Computed values

alpha-quartz silica (space group P3221, trigonal) / r2SCAN+D3(BJ)-ATM / static dielectric constant 4.5; vs measured: static permittivity = 4.5 (hexagonal, at 1 MHz)
As2BiLa3 (space group Immm, orthorhombic) / MS1 / electronic DOS in a window of about ±0.2 eV centered on the Fermi energy 0.108 states/eV per atom
tetragonal strontium carbide (space group I4/mmm, tetragonal), (001)-plane biaxial strain: -1.5% / HLE17 / calculated band gap 2.73 eV
Zn2SnO4 (zinc orthostannate) (space group Cmmm, orthorhombic) / DFT-PBEsol / heat of formation -1.54 eV/atom
BeCd3Te4 (space group Cm, monoclinic) / PET-OMAD-S (machine-learned potential) / average volume per atom 30.9 Å^3/atom
Al2Bi3Ga (space group Pmn21, orthorhombic) / DFT (r2SCAN) / heat of formation -0.01 eV/atom
Au8Ni (space group I4/mmm, tetragonal) / EAM (force field) / average volume per atom 16.4 Å^3/atom
NaNbO3 (sodium niobate) (space group P4mm, tetragonal) / MACE-MPA-0 (machine-learned potential) (remark: without LO-TO splitting) / highest phonon wavenumber at q = 0 (without LO–TO splitting) 683 cm-1
BiHMgSr (space group P4/nmm, tetragonal) / SevenNet-l3i5 (machine-learned potential) / Voigt–Reuss–Hill shear modulus 10.39 GPa / polycrystalline Young's modulus (Hill) 27.65 GPa / elastic stiffness constant C11 59.20 GPa / elastic stiffness constant C12 18.75 GPa / elastic stiffness constant C13 19.07 GPa / elastic stiffness constant C33 28.21 GPa
Ni2P2Y (space group P-3m1, trigonal) / DFT-PBEsol / average volume per atom 15.3 Å^3/atom
F6MnW (space group R-3, rhombohedral) / PET-OMat-S (machine-learned potential) (remark: without LO-TO splitting) / highest phonon wavenumber at q = 0 (without LO–TO splitting) 585 cm-1
O6PbRaSe (space group P312, trigonal), at the lattice parameters of RaPbTeO6 / DFT-PBEsol / lowest q = 0 optical phonon frequency ν_opt (minus sign if imaginary) 64.81 cm-1
Nb2PtZr (space group P42/mmc, tetragonal) / PET-OMat-S (machine-learned potential) / lowest q = 0 optical phonon frequency ν_opt (minus sign if imaginary) 95.37 cm-1
AsBrS (space group P-1, triclinic), at p = 2 GPa / rVV10 / lowest q = 0 optical phonon frequency ν_opt (minus sign if imaginary) 58.72 cm-1
Al2CuV (space group P4/mmm, tetragonal) / PET-OMAD-S (machine-learned potential) / heat of formation -0.26 eV/atom
Mo3TaW (space group I4mm, tetragonal) / hybrid DFT (HSE06) / electronic DOS in a window of about ±0.2 eV centered on the Fermi energy 0.279 states/eV per atom